Computed values

LaNi3 (R-3m, #166) by r2SCAN → N(E_F) 0.87 per eV per atom
Sc3Co (Cmcm) by r2SCAN → N(E_F) 0.75 per eV per atom